Calculated properties

[transition-state theory on HSE06-D3(BJ)//r2SCAN+rVV10] amorphous SiO2 with 4.1 OH per nm², dicarbonyl(methylcyclopentadienyl)(nitrosyl)molybdenum adsorbed, 1.45 nm² cell, gas at 10 Pa (remark: not checked against measurements; one patch of a glass that a learned potential made; the slab has a lower form): log10 of the equilibrium fractional coverage by the intact molecule at 250 °C, ignoring reactions = -3.3
[transition-state theory on r2SCAN+rVV10] clean (110) facet of W, tris(dimethylamino)silane adsorbed on a full inhibitor layer of butanethiol (bound by BuSH → C4H9* + S* + ½ H2; 2.7 per nm²), surface cell area 1.48 nm², p = 10 Pa (remark: not checked against measurements; with estimated vibrations): log10 of the equilibrium fractional coverage by the intact molecule at 250 °C, ignoring reactions = -6.8
[transition-state theory on optB88-vdW//r2SCAN+rVV10] amorphous Si3N4 with 4.3 NH2 and 4.3 NH per nm², MoO2Cl2 adsorbed on a full inhibitor layer of butyltrihydroxysilane (bound by Si(nBu)(OH)3 + NH2* → SiC4H11O3* + NH3; 3.4 per nm²), 1.16 nm² cell, gas at 10 Pa (remark: not checked against measurements; one patch of a glass that a learned potential made; the slab has a lower form; with estimated vibrations): log10 of the equilibrium fractional coverage by the intact molecule at 400 °C, ignoring reactions = -9.5